Within rev-vdW-DF2, MoOBr3* → MoBr3* + O* on Mo(110) (remark: a reactant or product has no intact minimum; further bonds break past the saddle) is found to have a Mo-O distance in the transition state (breaking bond) of 2.79 Å, a magnitude of the transition state's imaginary frequency (rigid slab) of 43 cm-1, a net Bader charge on the adsorbate in the transition state of -2.06 e and a zero-point correction to the forward barrier of -0.01 eV.